Computed values

IrV2O7 (space group Pa-3) / HSE06+D3 / net magnetization: 0.1 Bohr magnetons per atom
Ba2 Mo1 N2 (space group P-6, no. 174) / r²SCAN / net magnetization: 0.0 Bohr magnetons per atom
Ag2 F1 O1 (space group Cmme, no. 67) / r²SCAN (remark: the magnetic order is undecided) / net magnetization: 0.0 Bohr magnetons per atom
Ga2 Ge3 In1 (space group P-3m1, no. 164) / r²SCAN / net magnetization: 0.0 Bohr magnetons per atom
Ni1 O5 Sr3 (space group P4/mmm, no. 123) / r2SCAN+U / net magnetization: 0.0 Bohr magnetons per atom
O8 Ru1 Ti3 (space group Immm, no. 71) / r²SCAN / net magnetization: 0.0 Bohr magnetons per atom
Fe1 O4 Rb1 Si1 (space group C2, no. 5) / r²SCAN / net magnetization: 0.0 Bohr magnetons per atom
Cu1 Ga4 Y1 (space group Cmcm, no. 63) / r²SCAN / net magnetization: 0.0 Bohr magnetons per atom
Ag2 Bi4 Sr1 (space group P-3m1, no. 164) / r²SCAN / net magnetization: 0.0 Bohr magnetons per atom
Bi1 Fr3 Na1 Pt2 Sb3 (space group Pm, no. 6) / r2SCAN+rVV10 / net magnetization: 0.0 Bohr magnetons per atom
Mn3 Ni7 Th2 (space group P-62m, no. 189) / r²SCAN / net magnetization: 0.0 Bohr magnetons per atom
Ir2 O7 V1 (space group P21/c, no. 14) / r2SCAN+rVV10 (remark: the magnetic order is undecided) / net magnetization: 0.0 Bohr magnetons per atom